Simulation summary

r2SCAN+rVV10//rev-vdW-DF2 run on CH2C(CH2)NC(CH2)N(ads) on the mixed Ni–Si termination of NiSi(010) (unit cell edges b < a < c) (remark: the same calculation in rev-vdW-DF2 missed its lab check; the surface itself rearranges) finished: formation energy w.r.t. CH4(g) + NH3(g) + H2(g) = 5.36 eV
optB88-vdW//rev-vdW-DF2 run on CH3CHOH adsorbed on Ir(111) precovered with 3.1 acac per nm², 1.61 nm² cell, acac: acetylacetonate (remark: the same calculation in rev-vdW-DF2 missed its lab check on clean surfaces; the layer rearranges into a higher form than its reference, and a lower one may exist; the layer has a lower arrangement that the search missed; the search may have missed a lower arrangement of the layer) finished: formation energy w.r.t. CH4(g) + H2O(g) + H2(g) = 1.88 eV